Crystal & System & Functional & Remark & Result \\
\hline
Si(100)-(2×1):Cl with Cl–Si–Si–Cl dimers & Hf atom (bonded to 4 F, and to 2 Cl of the surface) of intact adsorbed HfF4, adsorbate coverage of 0.85 per nm² & r2SCAN ΔSCF on r2SCAN+rVV10 geometries & not checked against measurements; at best metastable, as a reacted form is lower; less sure, as electrons probably drifted into a level that the hole pulls down; less sure for a transition metal in a compound & XPS chemical shift of Hf 4f7/2 vs. Hf bonded to 4 F in HfF$_4$(g) -2.25 eV; Hf 4f7/2 BE shift due to final-state effects, referenced to Hf with 4 bonded F neighbors in HfF$_4$ vapor -1.89 eV \\
hydroxylated monoclinic HfO$_2$ ($\bar{1}$11) facet with 2.3 terminal OH and 2.3 μ-OH groups per nm² & Hf atom (in Br2Hf; bonded to 2 Br, and to 3 O of the surface) of the adsorbed product of the step O-H* + O-HfBr3* → (O)2HfBr2* + HBr (earlier: HfBr4 binds at O-H and loses Br as HBr), adsorbate coverage of 0.76 per nm² & r2SCAN ΔSCF on r2SCAN+rVV10 geometries & its lab check passed, but had no case like this; the product may have lower forms; less sure for a transition metal in a compound & Hf 4f7/2 core-level shift with respect to the substrate line -0.09 eV; initial-state contribution to the Hf 4f7/2 core-level shift relative to the substrate peak -0.17 eV; final-state term of ΔE$_B$(Hf 4f7/2) relative to the substrate peak 0.08 eV \\
α-cristobalite SiO2(101) with 4.9 single silanols per nm² & Hf atom (in C6H20HfN3O3Sn; bonded to 2 O and 3 N) of the adsorbed product of the step Sn-O-H* + Hf(NMe2)4 → Sn-O-Hf(NMe2)3* + HNMe2 (earlier: SnCl4 binds at O-H and loses Cl as HCl, then H2O replaces the grafted group's Cl with OH, releasing HCl (three times)), coverage 0.61 per nm² & PBEsol ΔSCF on r2SCAN+rVV10 geometries & not checked against measurements; the product may have lower forms; less sure for a transition metal in a compound & ΔE$_b$(Hf 4f7/2) with respect to Hf with 4 N nearest neighbors in gaseous Hf[N(CH3)2]4 1.33 eV \\